DFT results

When SrLaAgSe3 (#11) is calculated with r2SCAN+rVV10 shifted to the HSE06 gap, the static index of refraction (electronic only) is 2.55, the high-frequency relative permittivity is 6.48, the real refractive index (589 nm) is 2.80, the long-wavelength birefringence is 0.081, the birefringence (λ = 589 nm) is 0.140 and the direct absorption edge (α = 1 μm⁻¹) is 2.05 eV.
When Ag5SbS4 (#71) is calculated with r2SCAN shifted to the HSE06 gap, the static index of refraction (electronic only) is 3.48, the high-frequency relative permittivity is 12.1, the real refractive index (589 nm) is 3.89, the long-wavelength birefringence is 0.232, the birefringence (λ = 589 nm) is 0.238 and the direct absorption edge (α = 1 μm⁻¹) is 1.38 eV.
When BaNi(SeO4)2 (#148) is calculated with r2SCAN+U shifted to the HSE06 gap, the static index of refraction (electronic only) is 1.81, the high-frequency relative permittivity is 3.26, the real refractive index (589 nm) is 1.83, the long-wavelength birefringence is 0.057, the birefringence (λ = 589 nm) is 0.061 and the Abbe number Vd is 48.
When KSr2PuBr8 (#10) is calculated with r2SCAN+rVV10 shifted to the HSE06 gap, the static index of refraction (electronic only) is 1.67, the high-frequency relative permittivity is 2.79, the real refractive index (589 nm) is 1.69, the long-wavelength birefringence is 0.028, the birefringence (λ = 589 nm) is 0.030 and the Abbe number Vd is 45.